DFT results

clean Si(001)-2×1, reaction Sn (adatom) + Si (top layer) → Sn (top layer) + Si (adatom) (incorporation of an adatom), 2.36 nm² cell
functional: r²SCAN+rVV10
mean length of the Sn atom's bonds to the host (as an adatom): 2.71 Å
mean length of the Sn atom's bonds to the host (in the top layer): 2.69 Å

CH2C(O)O on Rh(111)
functional: r²SCAN+rVV10//rev-vdW-DF2
remark: the same calculation in rev-vdW-DF2 missed its lab check; the slab's lower magnetic state isn't used
formation energy (against CH4(g), H2O(g) and H2(g)): 2.36 eV

clean beta-phase Ga2O3(010) substrate after B2H6 adsorption, non-dissociative adsorption, θ = 0.73 nm⁻²
functional: r²SCAN+rVV10
remark: the surface is metastable, as it has a lower form; at best metastable, as a reacted form is lower in r2SCAN+rVV10
net Bader charge on the adsorbate: 0.08 e
vacuum level shift on adsorption: -0.52 eV

fourth transition state in the aqueous cleavage of the Si-N bond of Si(NH2)2(OH)-NHSiH3 (a cluster model of silicon nitride) by water (helped by ethylenediamine), 3 further explicit waters, etchant at 1 mol/L, associative path; at this point: Si-N breaks
functional: B3LYP-D4/C-PCM
Si-N distance (bond to the leaving group): 2.500 Å
magnitude of the imaginary frequency: 133 cm-1

threefold-coordinated Ga atom with one dangling bond and three N neighbours, near the interface between SiO2 and the polar faces of Al0.25Ga0.75N, 0.6 Å into the Al0.25Ga0.75N from interface 1, the metal face, (0001), of Al0.25Ga0.75N against SiO2, total charge 0, reaction: Ga• + H2 → Ga-H + H
functional: r²SCAN+rVV10 + transition-state theory with a kT/h prefactor
remark: one path at one site in one model; the H2 is bound to the site; the released atom ends up bonded, not free; not checked against measurements
log10 of the zero-point-corrected forward rate per second (at 125 °C): 2.5
log10 of the zero-point-corrected forward rate per second (at 400 °C): 7.0
log10 of the zero-point-corrected reverse rate per second (at 125 °C): 5.4
log10 of the zero-point-corrected reverse rate per second (at 400 °C): 8.7

anatase TiO2 (space group I41/amd), vanadium-on-titanium substitution, ground-state configuration in each charge state
functional: DD-r²SCAN
remark: not checked against measurements
relaxation volume (charge +1, Fermi level at the valence band top): -1.9 Å³
relaxation volume (charge +1, Fermi level at the conduction band bottom): -2.2 Å³
slope of the formation energy with tensile biaxial strain in the (001) plane (charge +1, Fermi level at the valence band top): 52 meV/%
slope of the formation energy with tensile strain under uniaxial stress along [100] (charge +1, Fermi level at the valence band top): 21 meV/%

the reaction OH* → H* + O* on Si-terminated C54-TiSi2(111)
functional: rev-vdW-DF2
remark: not checked against measurements
reaction energy (each species adsorbed separately): -0.53 eV

InMe3 adsorbed on bare α-quartz SiO2(0001), closed by siloxane bridges, non-dissociative adsorption, θ = 0.70 nm⁻²
functional: r²SCAN+rVV10
net Bader charge on the adsorbate: 0.01 e
vacuum level shift on adsorption: 0.15 eV

a 6-atom W cluster on bare β-Si3N4(0001), lowest form found, unreacted with the surface
functional: r²SCAN+rVV10
remark: this method missed its lab check; an atom lies within the surface; rests on an intact structure that is metastable against reacting with the surface; the surface is metastable, as it has a lower form
energy to detach one atom as an isolated adatom: -0.62 eV

amorphous In-Ga-Zn-O (In:Ga:Zn = 3:1:1), Ga atom (neighbours O at 1.84, 1.88 and 1.89 Å; H at 1.59 Å; nearest metal Ga at 2.88 Å; 1.59 Å from the defect) at an O vacancy holding one H (charge -1; as H on metal; the missing O was bonded to 2 In and 1 Ga; nearest metals Ga at 1.9 Å, In at 2.2 Å, In at 2.5 Å, In at 3.5 Å and In at 3.7 Å)
functional: DFT-r2SCAN
remark: not checked against measurements; a learned potential made the glass; it may ionize in a larger cell; metals trap two of the electrons, and in HSE06 such forms are almost never as stable as charge +1; without the cell's charged background, about 0.2 eV higher per unit of positive charge; with the core hole its sign may differ
initial-state Ga 1s binding-energy shift (relative to its element's mean in the defect-free film): 0.40 eV
initial-state Ga 1s binding-energy shift (relative to the same atom without the defect): 0.08 eV

Ni2Si (space group Pnma), antisite silicon on the nickel sublattice (Si_Ni), Wyckoff 4c site of Ni, shortest interatomic distance 2.29 Å (to Si)
functional: RPBE + dilute-defect thermodynamics
remark: not checked against measurements
effective formation energy at low temperature (stoichiometric crystal): 2.41 eV

CH3C(C)CHC(CH2)CH2 on Ru(10-15)
functional: rev-vdW-DF2
shortest bond from adsorbate C to surface Ru: 2.02 Å
shortest bond from adsorbate H to surface Ru: 2.00 Å
longest C-C bond length within the adsorbate: 1.51 Å
C-H bond length within the adsorbate: 1.15 Å

amorphous In-Ga-Zn-O (In:Ga:Zn = 1:4:1), O atom (bonded to 1 In, 1 Ga and 1 Zn; 3.74 Å from the defect) at interstitial H (charge -1; as H on metal; nearest metals Ga at 1.6 Å, Ga at 1.7 Å, Ga at 2.9 Å, Ga at 3.1 Å and Ga at 3.2 Å)
functional: DFT-r2SCAN
remark: such values missed their lab check; a learned potential made the glass; usually not the lowest form at this charge; the sign means little, as η is near 1
quadrupole coupling C_Q of ¹⁷O: 4.92 MHz
field-gradient asymmetry η: 0.99

reaction Ni(CH2CHCH2)(Cp)* → Ni(CH2CHCH)(Cp)* + H* on Ni(111)
functional: r²SCAN+rVV10//rev-vdW-DF2
remark: the same calculation in rev-vdW-DF2 missed its lab check; the barrier may be too low, as DFT didn't follow the whole path
activation barrier from the adsorbed reactant: 0.51 eV
energy of the transition state relative to the gas-phase reactant: -0.67 eV

CH2CHCCH on Cu(111)
functional: detailed balance with unit sticking on optB88-vdW//rev-vdW-DF2
remark: the same calculation in rev-vdW-DF2 missed its lab check on binding energies
log10 of the desorption rate constant in s⁻¹ (200 °C): 4.0
log10 of the desorption rate constant in s⁻¹ (300 °C): 6.3
log10 of the desorption rate constant in s⁻¹ (400 °C): 8.0

the gas-phase dissociation ZrCpMe → ZrCp + CH3
functional: ωB97M-V//ωB97X-D3(BJ)
remark: not checked against measurements; a ground state's spin is unsure
bond dissociation energy at 0 K: 3.11 eV

gas-phase dissociation NbCl5(AsH3)⁺ (in loosely held pieces) → NbCl5⁺ + AsH3
functional: ωB97M-V//ωB97X-D3(BJ)
remark: not checked against measurements; DFT may falsely share the charge between the ion's pieces
dissociation energy at 0 K: 1.44 eV

monoclinic HfO2 (space group P21/c), silicon-on-hafnium substitution (Si_Hf), charge 0, atom: O with 1 Si at 1.64 Å and 2 Hf at 2.07 to 2.17 Å, 1.6 Å from the defect
functional: PBEsol ΔSCF on r²SCAN geometries
remark: such values missed their lab check
core-level O 1s binding-energy shift (relative to the same site in the perfect crystal): 1.00 eV
core-level O 1s binding-energy shift (relative to the mean over O's sites in the perfect crystal): 0.77 eV

Mg-substituted ZnO in the zinc blende structure, with a Mg cation site fraction of 25%, zero external stress, random alloy modelled by one Zn36Mg12O48 SQS
functional: r²SCAN+rVV10
remark: not checked against measurements
energy relative to the wurtzite phase: 24.1 meV per formula unit

gas-phase reaction NbCl4(SMe) → NbCl4 + SMe
functional: a collision-limit estimate on ωB97M-V//PBE0-D3(BJ)
remark: not checked against measurements
log10 of an upper bound on the high-pressure rate constant in s⁻¹ (200 °C): -1.3
log10 of an upper bound on the high-pressure rate constant in s⁻¹ (300 °C): 2.2
log10 of an upper bound on the high-pressure rate constant in s⁻¹ (400 °C): 4.6

interstitial O in amorphous In-Zn oxide (In:Zn = 5:1), at a site where it rests at charge 0 as a peroxide ion, with O bonded to In at 2.19 Å, In at 2.20 Å, In at 2.64 Å, and O bonded to In at 2.13 Å, In at 2.29 Å, Fermi level at the conduction band minimum, against ½O2
functional: DD-PBE0
remark: a learned potential made the glass; not checked against measurements, and a related check on crystals missed; one site in one model; includes a lasting rearrangement of the glass
formation energy (charge 0): 0.71 eV

free-standing (001) slab of polar orthorhombic (Pca21) ZrO2 with 6 cation layers, bulk P ∥ c, 1×2 cell, 2 × [OH⁻(ads) on the +P face, H⁺(ads) on the −P face] per 53 Å² cell
functional: HSE06 on r²SCAN+rVV10 geometries
remark: not checked against measurements; sensitive to the arrangement of H; the k-mesh can miss a band edge
electron affinity (from the bulk band edge, polarization's positive face): 1.98 eV
electron affinity (from the bulk band edge, polarization's negative face): 0.98 eV

reaction 2 [Al(CH3)2Cl]2(g) + NiCl2(g) → NiAl(s) + 3 Al(CH3)Cl2(g) + 5 CH3(g)
functional: optB88-vdW//rev-vdW-DF2
remark: this method missed its lab check, putting depositions too far uphill
electronic reaction energy: 7.08 eV
reaction free energy with each gas at 1 bar (200 °C): 3.00 eV
reaction free energy with each gas at 1 bar (300 °C): 2.28 eV
reaction free energy with each gas at 1 bar (400 °C): 1.55 eV

clean Mo(110), reaction Mo(PhEt)2 → C16H19Mo* + H* (by C-H scission; Mo(PhEt)2 = bis(ethylbenzene)molybdenum) at a full inhibitor layer of bis(dimethylamino)dimethylsilane (bound by SiMe2(NMe2)2 → SiC6H17N2* + ½ H2; 2.0 per nm²), less one molecule per cell,, supercell area 1.54 nm², p_gas = 10 Pa
functional: transition-state theory on optB88-vdW//r²SCAN+rVV10
remark: not checked against measurements; a spectator ligand has slipped on or left its metal; with estimated vibrations
Arrhenius activation energy of the reaction from the adsorbed state (250 °C): 0.07 eV
log10 of the rate constant of the reaction from the adsorbed state in s⁻¹ (250 °C): 12.4
log10 of the reverse rate constant in s⁻¹ (250 °C): 9.0

fluorinated (10-10) facet of wurtzite-phase ZnO carrying 11.9 F per square nanometre, reaction Zn* + 2 F* + SiH4(g) → Zn vacancy + ZnHF(g) + SiH3F(g) at a top Zn atom (originally bonded to 4 F and 1 O), 1.34 nm² supercell
functional: ωB97M-V//r²SCAN+rVV10
remark: r2SCAN+rVV10 missed its lab check on which materials etch; the surface is metastable, as it has a lower form
overall reaction energy per atom removed: 1.75 eV

gaseous RhH(acac)I, acac: acetylacetonate
functional: ωB97X-D3(BJ)
dipole moment: 6.87 D

amorphous In-Ga-Zn-O (In:Ga:Zn = 5:1:3), O atom (bonded to 2 In and 2 Zn; 3.28 Å from the defect) at an O vacancy holding one H (charge +1; as H on metal; the missing O was bonded to 2 In and 2 Zn; nearest metals Zn at 1.7 Å, In at 2.5 Å, In at 2.7 Å, Zn at 2.8 Å and Ga at 3.1 Å)
functional: HSE06 on r²SCAN geometries
remark: such values missed their lab check; a learned potential made the glass; includes a lasting rearrangement of the glass
quadrupole coupling C_Q of ¹⁷O: 3.36 MHz

ZrSi2 (space group Cmcm), off-center substitutional N at the Si site, 4c Si position, closest atom Si at 2.60 Å
functional: RPBE + defect scattering theory
remark: not checked against measurements
residual resistivity in the dilute limit (averaged over directions): 57.8 μΩ cm per at.%

bare W(110), reaction Hf(NEtMe)4 → Hf(NEtMe)3* + NEtMe* (Hf(NEtMe)4 = tetrakis(ethylmethylamido)hafnium), 1.13 nm² cell, gas at 10 Pa
functional: transition-state theory on optB88-vdW//r²SCAN+rVV10
remark: r2SCAN+rVV10 missed its lab check on sticking probabilities; crowded by its periodic images; with estimated vibrations
log10 of the rate constant of the reaction from the adsorbed state in s⁻¹ (250 °C): 8.0

Co substituting for Ru at the metastable form of the coincidence interface of RuAl(110) with O-terminated α-quartz SiO2(0001), most stable site, one solute atom per 1.26 nm², matched at 10:6 surface cells, rotated by 0°, SiO2 strained by 1.1% and -1%
functional: DFT-r2SCAN
remark: an idealized interface, with no sites tried inside the SiO2; the partner has distorted; the clean interface may be only metastable; the host has moments that may be an artifact; the interface was relaxed in a higher electronic state
shortest Co-O distance from the solute: 2.17 Å
shortest Co-Ru distance from the solute: 2.48 Å
shortest Co-Al distance from the solute: 2.55 Å
shortest Co-Si distance from the solute: 2.75 Å
Bader charge of the Co solute: 0.39 e
Hirshfeld magnetic moment of the Co solute: 2.14 μB

θ-CuAl2 symmetric tilt grain boundary (101)[010] with substitutional Cu on Al sites, solute concentration per unit boundary area: 1.08 nm⁻²
functional: DFT-PBEsol
remark: not checked against measurements; a lower structure of the clean boundary exists
segregation energy from the same sort of site in bulk CuAl2 (negative if bound) (most stable site): -0.54 eV

YAl3N4 (space group Cm), germanium-on-yttrium substitution (Ge_Y), alloy with ordered site occupancies
functional: DFT-r2SCAN
Bader charge of the Ge atom (defect charge +1): 2.02 e